crystal  symmetry  theory  result
TaBr2F2  Cmmm  r²SCAN+rVV10  largest atomic magnetic moment 0.16 Bohr magnetons; saturation magnetization 0.00 T; min(E_non-FM) − EFM -30 meV per magnetic atom
CeNiSi₂  Cmcm, orthorhombic  r2SCAN  largest atomic magnetic moment 0.64 Bohr magnetons; saturation magnetization 0.00 T; magnitude of the spin polarisation of the Fermi-level density of states 0.0 %; min(E_non-FM) − EFM -14 meV per magnetic atom
MgMnI₆  R3, rhombohedral  r²SCAN+rVV10  largest atomic magnetic moment 3.57 Bohr magnetons; saturation magnetization 0.12 T; min(E_non-FM) − EFM 8 meV per magnetic atom
Ti2NbIn  P4/mmm  r2SCAN  largest atomic magnetic moment 0.55 Bohr magnetons; magnitude of the spin polarisation of the Fermi-level density of states 0.0 %
TiFeAl₂  P4/mmm, tetragonal  r2SCAN  largest atomic magnetic moment 1.59 Bohr magnetons; saturation magnetization 0.00 T; magnitude of the spin polarisation of the Fermi-level density of states 0.0 %; min(E_non-FM) − EFM -18.8 meV per magnetic atom
FeOsAu₃Al₃  P4mm, tetragonal  r2SCAN  largest atomic magnetic moment 1.95 Bohr magnetons; saturation magnetization 0.00 T; magnitude of the spin polarisation of the Fermi-level density of states 0.0 %; min(E_non-FM) − EFM -84.3 meV per magnetic atom
Co₃NbO₆  R3, rhombohedral  r²SCAN+rVV10  largest atomic magnetic moment 2.46 Bohr magnetons; saturation magnetization 0.00 T; min(E_non-FM) − EFM -13 meV per magnetic atom
La₆PbSn  Fm3̄m, cubic  r2SCAN  largest atomic magnetic moment 0.16 Bohr magnetons; saturation magnetization 0.07 T; magnitude of the spin polarisation of the Fermi-level density of states 12 %; min(E_non-FM) − EFM 4 meV per magnetic atom